Simulation summary

bare TiN(100), tricarbonyl(trimethylenemethane)ruthenium adsorbed on a full inhibitor layer of diethyl sulfide (bound by Et2S → C2H5S* + C2H5*; 2.2 per nm²), less one molecule per cell,, 1.78 nm² cell by transition-state theory on r2SCAN+rVV10 (remark: not checked against measurements; with estimated vibrations) -> activation energy of non-dissociative desorption at 250 °C (Arrhenius) 1.14 eV, log10(A_des / s⁻¹) for molecular desorption at 250 °C 19.3, log10[k_des,mol (s⁻¹)] at 150 °C 5.7, log10[k_des,mol (s⁻¹)] at 250 °C 8.3, log10[k_des,mol (s⁻¹)] at 350 °C 10.1
amorphous HfO2 surface with an OH density of 6.7 nm⁻², HfCl4 adsorbed on a full inhibitor layer of FC6H4NH2 (bound by FC6H4NH2 + OH* → C6H5NF* + H2O; 3.3 per nm²), less one molecule per cell,, supercell area of 1.19 nm² by transition-state theory on ωB97M-V//r2SCAN+rVV10 (remark: not checked against measurements; one patch of a glass that a learned potential made; with estimated vibrations) -> activation energy of non-dissociative desorption at 250 °C (Arrhenius) 2.98 eV, log10[k_des,mol (s⁻¹)] at 150 °C -17.4, log10[k_des,mol (s⁻¹)] at 250 °C -10.6, log10[k_des,mol (s⁻¹)] at 350 °C -6.0
Ru(0001) surface covered by a quarter monolayer of oxygen on hcp sites in a (2×2) pattern, MoCl5 adsorbed on a full inhibitor layer of aniline (bound by aniline → C6H6N* + ½ H2; 4.0 per nm²), less one molecule per cell,, supercell area of 1.76 nm² by transition-state theory on rev-vdW-DF2//r2SCAN+rVV10 (remark: not checked against measurements; with estimated vibrations) -> activation energy of non-dissociative desorption at 400 °C (Arrhenius) 2.79 eV, log10[k_des,mol (s⁻¹)] at 250 °C -8.2, log10[k_des,mol (s⁻¹)] at 400 °C -2.2, log10[k_des,mol (s⁻¹)] at 550 °C 1.6
wz-CoO(0001) with 5.7 bridging OH nm⁻², as a model of the native oxide on cobalt, MoO2Cl2 adsorbed on a full inhibitor layer of aniline (bound by aniline + OH* → C6H6N* + H2O; 3.6 per nm²), less one molecule per cell,, supercell area of 1.40 nm² by transition-state theory on rev-vdW-DF2//r2SCAN+rVV10 (remark: not checked against measurements; this method nearly closes the oxide's gap; with estimated vibrations) -> activation energy of non-dissociative desorption at 400 °C (Arrhenius) 1.92 eV, log10[k_des,mol (s⁻¹)] at 250 °C -0.8, log10[k_des,mol (s⁻¹)] at 400 °C 3.3, log10[k_des,mol (s⁻¹)] at 550 °C 5.9
methylated amorphous SiO2 (a model of SiOCH), with 2.8 Si-CH3 and 1.4 OH per nm², carrying the product of O-H* + Ru(EtCp)(NC4H4) → O-Ru(EtCp)* + pyrrole, H2 adsorbed, 1.45 nm² cell by transition-state theory on r2SCAN+rVV10 (remark: not checked against measurements; one patch of a glass that a learned potential made; the reference surface relaxed to a lower form; the slab may have a lower form) -> activation energy of non-dissociative desorption at 250 °C (Arrhenius) 0.50 eV, log10(A_des / s⁻¹) for molecular desorption at 250 °C 15.3, log10[k_des,mol (s⁻¹)] at 150 °C 9.4, log10[k_des,mol (s⁻¹)] at 250 °C 10.5, log10[k_des,mol (s⁻¹)] at 350 °C 11.3, log10[k_des,mol (s⁻¹)] at 450 °C 11.8
Mo(110) with a (2×1) array of threefold-coordinated O adatoms at a coverage of 0.5 ML, MoCl5 adsorbed on a full inhibitor layer of aniline (bound by aniline → C6H6N* + ½ H2; 3.9 per nm²), less one molecule per cell,, supercell area of 1.82 nm² by transition-state theory on rev-vdW-DF2//r2SCAN+rVV10 (remark: not checked against measurements; the adsorbed precursor is ionized, so this holds only at about one per cell; with estimated vibrations) -> activation energy of non-dissociative desorption at 400 °C (Arrhenius) 0.89 eV, log10[k_des,mol (s⁻¹)] at 250 °C 8.2, log10[k_des,mol (s⁻¹)] at 400 °C 10.2, log10[k_des,mol (s⁻¹)] at 550 °C 11.4
bare Cu(111) surface, triisobutylaluminium adsorbed, supercell area of 1.48 nm² by transition-state theory on optB88-vdW//r2SCAN+rVV10 (remark: not checked against measurements) -> activation energy of non-dissociative desorption at 250 °C (Arrhenius) 1.59 eV, log10[k_des,mol (s⁻¹)] at 150 °C -0.4, log10[k_des,mol (s⁻¹)] at 250 °C 3.2, log10[k_des,mol (s⁻¹)] at 350 °C 5.7, log10[k_des,mol (s⁻¹)] at 450 °C 7.4
distorted cubic TaN(100), bare, acetylacetone (enol) adsorbed, supercell area of 1.54 nm² by transition-state theory on rev-vdW-DF2//r2SCAN+rVV10 (remark: not checked against measurements; a structure isn't fully relaxed; its electronic state is in doubt; the ideal slab's distortion is peculiar to this cell) -> activation energy of non-dissociative desorption at 250 °C (Arrhenius) 2.95 eV, log10[k_des,mol (s⁻¹)] at 150 °C -15.0, log10[k_des,mol (s⁻¹)] at 250 °C -8.3, log10[k_des,mol (s⁻¹)] at 350 °C -3.7, log10[k_des,mol (s⁻¹)] at 450 °C -0.4
Cu2O(100) with 5.6 bridging OH per nm² (a model of copper's native oxide), carrying the product of Mo(cht)(CO)3 → Mo(cht)(CO)2* + CO, H2 adsorbed, supercell area of 1.43 nm² by transition-state theory on optB88-vdW//r2SCAN+rVV10 (remark: not checked against measurements; the reference surface relaxed to a lower form) -> activation energy of non-dissociative desorption at 250 °C (Arrhenius) 0.03 eV, log10[k_des,mol (s⁻¹)] at 150 °C 12.2, log10[k_des,mol (s⁻¹)] at 250 °C 12.3, log10[k_des,mol (s⁻¹)] at 350 °C 12.3, log10[k_des,mol (s⁻¹)] at 450 °C 12.3
bare W(110) surface, MoF6 adsorbed on a full inhibitor layer of aniline (bound by aniline → C6H6N* + ½ H2; 2.7 per nm²), less one molecule per cell,, supercell area of 1.48 nm² by transition-state theory on rev-vdW-DF2//r2SCAN+rVV10 (remark: not checked against measurements; with estimated vibrations) -> activation energy of non-dissociative desorption at 400 °C (Arrhenius) 3.91 eV, log10[k_des,mol (s⁻¹)] at 250 °C -21.1, log10[k_des,mol (s⁻¹)] at 400 °C -12.7, log10[k_des,mol (s⁻¹)] at 550 °C -7.4
β-Si3N4(0001) with 6.0 OH and 6.0 NH per nm², carrying the product of O-H* + RuCp2 → O-Ru(C5H5)* + CpH, H2 adsorbed, 1.50 nm² cell by transition-state theory on r2SCAN+rVV10 (remark: not checked against measurements; the slab has a lower form) -> activation energy of non-dissociative desorption at 250 °C (Arrhenius) 0.47 eV, log10(A_des / s⁻¹) for molecular desorption at 250 °C 15.3, log10[k_des,mol (s⁻¹)] at 150 °C 9.6, log10[k_des,mol (s⁻¹)] at 250 °C 10.7, log10[k_des,mol (s⁻¹)] at 350 °C 11.4, log10[k_des,mol (s⁻¹)] at 450 °C 12.0
bare WC(0001), ending in W, Mo(CO)6 adsorbed, 0.88 nm² cell by transition-state theory on optB88-vdW//r2SCAN+rVV10 (remark: not checked against measurements) -> activation energy of non-dissociative desorption at 250 °C (Arrhenius) 4.45 eV, log10[k_des,mol (s⁻¹)] at 150 °C -31.9, log10[k_des,mol (s⁻¹)] at 250 °C -21.8, log10[k_des,mol (s⁻¹)] at 350 °C -14.9, log10[k_des,mol (s⁻¹)] at 450 °C -10.0
model Ru native oxide: disordered RuO2 overlayer on Ru(0001), 3.8 OH per nm², tricarbonyl(trimethylenemethane)ruthenium adsorbed on a full inhibitor layer of 3-hexyne (bound by hexyne → C6H10*; 0.6 per nm²), supercell area of 1.57 nm² by transition-state theory on optB88-vdW//r2SCAN+rVV10 (remark: not checked against measurements; its electronic state is in doubt; one patch of a glass that a learned potential made; with estimated vibrations) -> activation energy of non-dissociative desorption at 250 °C (Arrhenius) 0.96 eV, log10[k_des,mol (s⁻¹)] at 150 °C 6.1, log10[k_des,mol (s⁻¹)] at 250 °C 8.3, log10[k_des,mol (s⁻¹)] at 350 °C 9.8
Si0.5Ge0.5(100) terminated with OH on the Si atom and H on the Ge atom of every dimer, on alternate sides of the row, HfCl4 adsorbed, supercell area of 1.22 nm² by transition-state theory on r2SCAN+rVV10 (remark: not checked against measurements; one random arrangement of the alloy) -> activation energy of non-dissociative desorption at 250 °C (Arrhenius) 1.10 eV, log10(A_des / s⁻¹) for molecular desorption at 250 °C 17.1, log10[k_des,mol (s⁻¹)] at 150 °C 4.0, log10[k_des,mol (s⁻¹)] at 250 °C 6.5, log10[k_des,mol (s⁻¹)] at 350 °C 8.2, log10[k_des,mol (s⁻¹)] at 450 °C 9.4
hydroxylated monoclinic ZrO2(-111), with 4.5 bridging OH per nm², carrying the product of Ru(dmbd)(CO)3 → Ru(dmbd)(CO)2* + CO, H2 adsorbed, 1.33 nm² cell by transition-state theory on r2SCAN+rVV10 (remark: not checked against measurements) -> activation energy of non-dissociative desorption at 250 °C (Arrhenius) 0.10 eV, log10(A_des / s⁻¹) for molecular desorption at 250 °C 14.0, log10[k_des,mol (s⁻¹)] at 150 °C 12.8, log10[k_des,mol (s⁻¹)] at 250 °C 13.0
bare Ir(111) surface, bis(ethylcyclopentadienyl)ruthenium adsorbed on a full inhibitor layer of (dimethylamino)trimethylsilane (bound by SiMe3(NMe2) → SiC5H14N* + ½ H2; 1.9 per nm²), supercell area of 1.59 nm² by transition-state theory on optB88-vdW//r2SCAN+rVV10 (remark: not checked against measurements; with estimated vibrations) -> activation energy of non-dissociative desorption at 250 °C (Arrhenius) 0.92 eV, log10[k_des,mol (s⁻¹)] at 150 °C 7.3, log10[k_des,mol (s⁻¹)] at 250 °C 9.4, log10[k_des,mol (s⁻¹)] at 350 °C 10.8
amorphous WO3 with 4.1 OH per nm² (a model of tungsten's native oxide), carrying the product of MoO2(acac)2 → MoO2(acac)* + acac*, H2 adsorbed, supercell area of 1.46 nm² by transition-state theory on optB88-vdW//r2SCAN+rVV10 (remark: not checked against measurements; one patch of a glass that a learned potential made; the precursor's own reaction is doubtful) -> activation energy of non-dissociative desorption at 250 °C (Arrhenius) 0.01 eV, log10[k_des,mol (s⁻¹)] at 150 °C 12.5, log10[k_des,mol (s⁻¹)] at 250 °C 12.5, log10[k_des,mol (s⁻¹)] at 350 °C 12.5, log10[k_des,mol (s⁻¹)] at 450 °C 12.5
bare C54-TiSi2(001), MoO2Cl2 adsorbed on a full inhibitor layer of aniline (bound by aniline → C6H6N* + H*; 4.5 per nm²), less one molecule per cell,, 1.57 nm² cell by transition-state theory on optB88-vdW//r2SCAN+rVV10 (remark: not checked against measurements; a ligand has nearly transferred in the adsorbed state; the slab has a lower form; with estimated vibrations) -> activation energy of non-dissociative desorption at 400 °C (Arrhenius) 2.34 eV, log10[k_des,mol (s⁻¹)] at 250 °C -3.3, log10[k_des,mol (s⁻¹)] at 400 °C 1.7, log10[k_des,mol (s⁻¹)] at 550 °C 4.9
amorphous InGaZnO4 with 6.9 OH per nm², tetrakis(ethylmethylamido)hafnium adsorbed, 2.33 nm² cell by transition-state theory on r2SCAN+rVV10 (remark: not checked against measurements; includes a rearrangement of the surface; one patch of a glass that a learned potential made; the adsorbed molecule has a nearly broken bond; the slab has a lower form) -> activation energy of non-dissociative desorption at 250 °C (Arrhenius) 2.49 eV, log10(A_des / s⁻¹) for molecular desorption at 250 °C 22.4, log10[k_des,mol (s⁻¹)] at 150 °C -7.3, log10[k_des,mol (s⁻¹)] at 250 °C -1.6, log10[k_des,mol (s⁻¹)] at 350 °C 2.2, log10[k_des,mol (s⁻¹)] at 450 °C 5.0
hydroxyl-covered hexagonal La2O3(0001) (OH coverage 10.0 nm⁻²), MoO2Cl2 adsorbed, supercell area of 1.20 nm² by transition-state theory on optB88-vdW//r2SCAN+rVV10 (remark: not checked against measurements; includes a surface proton's move; the slab has a lower form; the surface has many forms, and lower ones may exist) -> activation energy of non-dissociative desorption at 250 °C (Arrhenius) 2.81 eV, log10[k_des,mol (s⁻¹)] at 150 °C -14.6, log10[k_des,mol (s⁻¹)] at 250 °C -8.2, log10[k_des,mol (s⁻¹)] at 350 °C -3.9, log10[k_des,mol (s⁻¹)] at 450 °C -0.7
amorphous MoO3 with 4.1 OH per nm² (a model of molybdenum's native oxide), carrying the product of O-H* + Ru(EtCp)(dmpd) → O-Ru(EtCp)* + Hdmpd, H2 adsorbed, supercell area of 1.46 nm² by transition-state theory on rev-vdW-DF2//r2SCAN+rVV10 (remark: not checked against measurements; one patch of a glass that a learned potential made; the precursor's own reaction is doubtful) -> activation energy of non-dissociative desorption at 250 °C (Arrhenius) 0.01 eV, log10[k_des,mol (s⁻¹)] at 150 °C 12.4, log10[k_des,mol (s⁻¹)] at 250 °C 12.4, log10[k_des,mol (s⁻¹)] at 350 °C 12.4, log10[k_des,mol (s⁻¹)] at 450 °C 12.4
NH2/OH/NH-terminated amorphous Si2N2O (1.7, 3.4 and 3.4 groups/nm², respectively), bis(ethylcyclopentadienyl)ruthenium adsorbed on a full inhibitor layer of (dimethylamino)trimethylsilane (bound by SiMe3(NMe2) + H* → SiC3H9* + C2H7N; 2.5 per nm²), less one molecule per cell,, supercell area of 1.18 nm² by transition-state theory on HSE06-D3(BJ)//r2SCAN+rVV10 (remark: not checked against measurements; one patch of a glass that a learned potential made; the slab has a lower form; with estimated vibrations) -> activation energy of non-dissociative desorption at 250 °C (Arrhenius) 0.70 eV, log10[k_des,mol (s⁻¹)] at 150 °C 9.9, log10[k_des,mol (s⁻¹)] at 250 °C 11.5, log10[k_des,mol (s⁻¹)] at 350 °C 12.6
bare amorphous Al2O3, tetrakis(tert-butoxo)hafnium adsorbed, 1.11 nm² cell by transition-state theory on ωB97M-V//r2SCAN+rVV10 (remark: not checked against measurements; crowded by its periodic images; one patch of a glass that a learned potential made) -> activation energy of non-dissociative desorption at 250 °C (Arrhenius) 3.99 eV, log10[k_des,mol (s⁻¹)] at 150 °C -24.2, log10[k_des,mol (s⁻¹)] at 250 °C -15.1, log10[k_des,mol (s⁻¹)] at 350 °C -9.0, log10[k_des,mol (s⁻¹)] at 450 °C -4.6
bare Pt(111) surface, tetraisopropoxohafnium adsorbed, supercell area of 1.67 nm² by transition-state theory on optB88-vdW//r2SCAN+rVV10 (remark: not checked against measurements; its electronic state is in doubt) -> activation energy of non-dissociative desorption at 250 °C (Arrhenius) 2.58 eV, log10[k_des,mol (s⁻¹)] at 150 °C -9.1, log10[k_des,mol (s⁻¹)] at 250 °C -3.2, log10[k_des,mol (s⁻¹)] at 350 °C 0.8, log10[k_des,mol (s⁻¹)] at 450 °C 3.7
bare Rh(111) surface, tetrakis(dimethylamido)hafnium adsorbed on a full inhibitor layer of aniline (bound by aniline → C6H6N* + ½ H2; 3.0 per nm²), supercell area of 0.99 nm² by transition-state theory on rev-vdW-DF2//r2SCAN+rVV10 (remark: not checked against measurements; its electronic state is in doubt; r2SCAN+rVV10's magnetism here may be an artefact; with estimated vibrations) -> activation energy of non-dissociative desorption at 250 °C (Arrhenius) 0.84 eV, log10[k_des,mol (s⁻¹)] at 150 °C 9.1, log10[k_des,mol (s⁻¹)] at 250 °C 11.0, log10[k_des,mol (s⁻¹)] at 350 °C 12.3